Simulation summary

## Fe₃Pd₁₃ (#38), Cu-for-Pd substitution (site 3 of 7), 1 out of 26
HSE06 results
density of states within about 0.4 eV of the Fermi energy: 0.414 states/eV per atom
near-EF spin polarization: -49.47 %
highest spin magnetic moment among all atomic sites: 3.829 μ_B